Simulation summary

When substitutional Si on the Ga site (Si(Ga)) in trigonal In3GaTeSe3 [P3m1] (1 in 4) is calculated with PBEsol+D3 (remark: doubtful), the net spin magnetic moment per cell is 0.333 μ_B and the highest spin moment of any atom is 0.058 μ_B.
When substitutional Co on the Si site (Co(Si)) (site 3 of 5) in trigonal SnSi5 [P3m1] (1 in 20) is calculated with LAK (remark: doubtful: the moment doesn't fit the electron count, so bands are partly filled on this k-mesh), the net spin magnetic moment per cell is 1.222 μ_B and the highest spin moment of any atom is 1.050 μ_B.
We ran GGA-PBE on a neutral N vacancy in w-BN [P63mc] (48-atom cell) and found that its net spin magnetic moment per cell is 1 μ_B and its highest spin moment of any atom is 0.358 μ_B.
We ran GGA-PBEsol on substitutional Ti on the Cr site (Ti(Cr)) in rhombohedral perovskite lanthanum orthochromite (1 in 8) and found that its net spin magnetic moment per cell is 1.998 μ_B and its highest spin moment of any atom is 2.574 μ_B.
When a neutral P vacancy (site 6 of 7) in GaAl6P7 [Cm] (42-atom cell) is calculated with LAK, the net spin magnetic moment per cell is 1 μ_B and the highest spin moment of any atom is 0.258 μ_B.
We ran SCAN on substitutional Fe on the Mo site (Fe(Mo)) in hexagonal WMoS2Se2 [P-6m2] (25% Fe) and found that its net spin magnetic moment per cell is 2.063 μ_B and its highest spin moment of any atom is 2.493 μ_B.
When a neutral vacant Mo site (Va(Mo)) in cubic potassium orthomolybdate [Fd-3m] (28-atom cell) is calculated with GGA-PBEsol, the net spin magnetic moment per cell is 6.001 μ_B and the highest spin moment of any atom is 1.213 μ_B.
We ran r²SCAN on substitutional Bi on the Hf site (Bi(Hf)) in rhombohedral Mg2GeHfO6 [R3] (1 in 4) and found that its net spin magnetic moment per cell is 1 μ_B and its highest spin moment of any atom is 0.185 μ_B.